Crystal; Symmetry; Theory; Modulus of rigidity (Hill average) [GPa]; VRH-averaged elastic modulus E [GPa]; Elastic constant C11 [GPa]; Elastic constant C12 [GPa]; Elastic constant C13 [GPa]; Elastic constant C33 [GPa]
TiCo2Pt; No. 123; HSE06 hybrid DFT; 156.1; 388.1; 420.6; 180.5; 170.7; 385.3
Ti4SiN3; No. 194; GFN1-xTB (tight binding); 82.44; 217.7; 326.9; 145.9; 139.5; 311.8